Computed values

PBEsol run on InCrGaF6 (space group C2) finished: largest spin moment on one atom = 3.226 μB
optPBE-vdW run on Nb4O5 (space group P42/nmc), Zr substituting for Nb, 1 of 16 replaced finished: density of states within about 0.4 eV of the Fermi level = 0.326 states/eV per atom
r2SCAN run on Sc2Pt2In (space group P4/mbm), neutral Sc vacancy, 30-atom cell finished: mean outward shift of the defect site's first shell of neighbours = -0.095 Å, largest shift of a host atom = 0.161 Å
HSE06 run on InCdBr3(010) surface (space group Pnma), 8.1 Å thin film finished: theoretical band gap = 3.81 eV
r2SCAN run on Sn5Ge8Si (space group Cm) finished: lattice constant a = 7.335 Å, lattice constant b = 4.235 Å, lattice constant c = 24.37 Å
r2SCAN+D3(BJ) run on Hf2Zr2TaS10 (space group P-3m1), neutral O interstitial, 45-atom host supercell finished: density of states within about 0.4 eV of the Fermi level = 0.198 states/eV per atom
r2SCAN+rVV10 run on Pt2S2SeTe (space group P3m1), Sb substituting for Te (site 2 of 2), 1 of 6 replaced finished: density of states within about 0.4 eV of the Fermi level = 0.186 states/eV per atom
OFR2 run on LaIrRhSnP (space group P4/nmm) finished: density of states within about 0.4 eV of the Fermi level = 0.470 states/eV per atom
HSE06 run on LaAuCu2(11-20) surface (space group R3m), 8.6 Å thin film finished: density of states within about 0.2 eV of the Fermi level = 0.475 states/eV per atom
r2SCAN run on Mg3S2Se (space group Immm), As substituting for S, 1 of 18 replaced finished: lattice constant a = 3.754 Å, lattice constant b = 5.319 Å, lattice constant c = 11.24 Å, mean distance from the doped site to its 6 nearest neighbours = 2.697 Å, change in volume per atom = 0.786 %
PBEsol run on Rb9BaCu2Sb4 (space group Cm), close pair finished: lattice constant a = 19.94 Å, lattice constant b = 12.20 Å, lattice constant c = 12.07 Å, shortest distance between the two Ba atoms = 3.593 Å
MVS run on RuAsSe(010) surface (space group P21/c), 9.1 Å thin film finished: ionization potential = 4.83 eV
PBEsol run on LaRhGe (space group C2/m) finished: density of states within about 0.2 eV of the Fermi level = 0.459 states/eV per atom, shear modulus (Hill average) = 34.95 GPa, Young's modulus (Hill average) = 91.75 GPa, Poisson's ratio (Hill average) = 0.313, longitudinal speed of sound in a polycrystal = 3.969 km/s, transverse speed of sound in a polycrystal = 2.072 km/s
HSE06 run on V4Rh (space group C2/m) (remark: doubtful: it includes the strain energy of another functional's geometry) finished: formation energy = -0.31 eV/atom
optB86b-vdW run on SrIr2B2 (space group Fddd), neutral vacancy on the Ir sublattice, 30 atoms per supercell, pure elements as reference (remark: doubtful: it includes the strain energy of another functional's geometry) finished: formation energy = 3.00 eV
HSE06 run on Ga3Al2PAs4(010) surface (space group Cm), 4.0 Å thin film finished: mean distance to the nearest neighbour = 2.358 Å, distance between the film's outermost nuclei = 2.609 Å, shortest distance between two atoms = 2.287 Å
MACE-MPA-0 (machine-learned potential) run on Ta3NbRu2 (space group Amm2) finished: shear modulus (Hill average) = 73.96 GPa, Young's modulus (Hill average) = 202.9 GPa, highest zone-centre vibration of the computed cell = 223.0 cm⁻¹, energy of mixing from Ta2Ru and Nb2Ru in the I4/mmm structure = -5.596 meV/atom, Poisson's ratio (Hill average) = 0.372, longitudinal speed of sound in a polycrystal = 5.093 km/s
PET-OMat-S (machine-learned potential) run on TiFe7 (space group Im-3m), neutral vacancy on the Fe sublattice (next to 8 Fe), supercell size: 32 atoms, chemical potential limit: Ti-rich finished: formation energy = 2.50 eV
PBEsol run on Ti2Mo3(11-20) surface (space group R-3m), 6.6 Å thin film finished: work function = 4.70 eV
HSE06 run on TaPd5Al4 (space group P4/mmm), (110) surface, 8.4 Å film finished: density of states within about 0.2 eV of the Fermi level = 0.392 states/eV per atom
PBEsol run on TaGeSb(100) surface (space group P4/nmm), 7.4 Å thin film finished: theoretical band gap = 0.00 eV
HSE06 run on In3Ga2N5 (space group R3m) (remark: doubtful: it includes the strain energy of another functional's geometry) finished: formation energy = -0.09 eV/atom
HSE06 run on ordered Cs2S0.5Se0.5 (space group R-3m), neutral Se antisite on the S site, 24 atoms per supercell, pure elements as reference (remark: doubtful: it includes the strain energy of another functional's geometry) finished: formation energy = -0.27 eV
PBEsol run on Ti3SiN2 (space group P63/mmc), neutral O interstitial, 48-atom cell finished: density of states within about 0.4 eV of the Fermi level = 0.382 states/eV per atom